First-principles data

SnS/BiTeBr heterobilayer
functional: r2SCAN+rVV10
remark: unreliable, as it has next to no gap
adhesion energy: 13.0 meV/Å²
vdW gap width: 3.35 angstrom
interface dipole: -0.142 eV